Calculations on Cd<sub>6</sub>Mg<sub>2</sub>S<sub>7</sub>Se [#156] with SevenNet-0 (machine-learned potential) yield a bulk modulus of 50 GPa.

Calculations on SnMoV<sub>2</sub> [#40] (+0.75% biaxial strain in the (010) plane) with PBEsol yield a volume per atom of 15.3 Å³/atom.

Calculations on Li<sub>4</sub>BaSb<sub>2</sub> [#166] with TASK yield a photon energy at which the absorption coefficient reaches 10 μm⁻¹ of 2.644 eV, a reflectance at 589 nm of 23.43 %, a refractive index at 589 nm of 2.876, a 589 nm extinction coefficient of 0.000, a refractive index at 193 nm of 1.513 and a 193 nm extinction coefficient of 2.235.

Calculations on Al<sub>2</sub>Rb<sub>2</sub>Se<sub>3</sub>S [#1] (at 2 GPa) with HSE06 yield a lattice constant a of 5.865 Å, a b-axis length of 6.871 Å, a unit-cell parameter c of 6.883 Å, a D<sub>calc</sub> of 3.586 g/cc, a mean NN distance of 2.595 Å and a shortest bond length from Al to its first coordination sphere of 2.238 Å.

With HSE06+SOC, we obtain for MnPbLi<sub>2</sub>Cl<sub>6</sub> [#2] (spins up-up-down) a calculated band gap of 3.94 eV.

With r2SCAN, we obtain for Sn<sub>2</sub>Si<sub>4</sub>C<sub>3</sub>Ge<sub>3</sub> [#25] (+2% biaxial strain in the (010) plane) a strain energy per atom of 8.958 meV/atom and a mean in-plane stress σ<sub>∥</sub> (positive = tensile) of 4.235 GPa.

Calculations on TiGeO<sub>4</sub> [#12] with LDA (remark: doubtful: it includes the strain energy of another functional's geometry) yield a formation enthalpy of -2.66 eV per atom.

With HSE06, we obtain for ordered Si<sub>0.125</sub>Ge<sub>0.875</sub> [#8] a calculated band gap of 0.54 eV.

Calculations on PbSiP2 [I-42d] with HSE06 yield a formation enthalpy of -0.03 eV per atom.

With MACE-MPA-0 (machine-learned potential), we obtain for Al<sub>4</sub>Ni<sub>2</sub>RuMn [#123] a modulus of rigidity (Hill average) of 77.81 GPa, an E<sub>Hill</sub> of 200.9 GPa, an elastic constant C<sub>11</sub> of 289.9 GPa, an elastic constant C<sub>12</sub> of 75.74 GPa, an elastic constant C<sub>13</sub> of 125.7 GPa and an elastic constant C<sub>33</sub> of 209.7 GPa.

With r2SCAN, we obtain for CePd2Zn3 [P6/mmm] an electronic DOS in a window of about ±0.2 eV centered on the Fermi energy of 1.668 states/eV per atom, a spin polarization around the Fermi energy of 64.64 % and a highest spin magnetic moment among all atomic sites of 0.727 μB.

Calculations on ordered Sr<sub>0.2</sub>Ca<sub>0.8</sub>Ag [#123] (+1% biaxial strain in the (001) plane) with HISS yield a calculated band gap of 0.00 eV.

Calculations on CdLaPO [#166] with TASK yield a calculated band gap of 2.46 eV.

Calculations on Cu2In3Bi [Fmm2] with PBEsol yield a D<sub>calc</sub> of 9.280 g/cc, a mean NN distance of 2.791 Å, a lattice constant a of 5.405 Å, a b-axis length of 9.514 Å, a unit-cell parameter c of 9.471 Å and an average of the 10 shortest interatomic distances from the Cu site of 2.821 Å.

Calculations on Nb<sub>2</sub>Y<sub>5</sub>O<sub>12</sub> [#12] (+1% biaxial strain in the (001) plane) with PBEsol yield a volume per atom of 13.3 Å³/atom.

With PET-OMat-S (machine-learned potential), we obtain for CaRuCuSi2 [I-4m2] (remark: without LO-TO splitting) an ω<sub>max</sub>(Γ) of 355 1/cm.